DFT results

[DFT-PBE] orthorhombic Na2In3Sn3 in Pmmm: atomic volume = 26.6 Å3/atom